Compound  System  Method  Shortest C_ads–Pd_surf bond distance [angstrom]
enol Hhfac adsorbed on bare Pd(111)  molecularly adsorbed at 0.95 per nm²  vdW-DF2  2.36